DFT results

hexagonal SnTi3, at 12 GPa by DFT (LDA) => near-Fermi-level density of states (DOS, window half-width ≈ 0.2 eV) 0.965 states/eV per atom
Si8V3W (space group Immm, No. 71) by DFT-PBE => heat of formation -0.41 eV atom⁻¹